Simulation summary

A15 IrNb3 | r²SCAN | d_NN(Nb–Nb) 2.57 Å | nearest-neighbour Nb–Ir distance 2.88 Å